Computed values

## tricopper phosphide (space group P6322, #182)
hybrid DFT (HSE06) results
electronic DOS in a window of about ±0.2 eV centered on the Fermi energy: 0.159 states/eV per atom

## TeN2 (space group Fd-3m)
DFT (r2SCAN) results
lowest Γ-point phonon frequency excluding acoustic modes (imaginary reported as negative): -252.1 cm⁻¹

## Sr2MgAg (space group R3m, #160)
r2SCAN+SOC results
E_form: -0.1 eV atom⁻¹

## HfNbCu (space group P4/nmm)
PET-OMat-S (machine-learned potential) results
polycrystalline shear modulus in the Voigt-Reuss-Hill approximation: 46.69 GPa
Hill-averaged Young's modulus: 125.4 GPa
elastic stiffness c11: 187.1 GPa
elastic stiffness c12: 106.2 GPa
elastic stiffness c13: 97.63 GPa
elastic stiffness c33: 221.1 GPa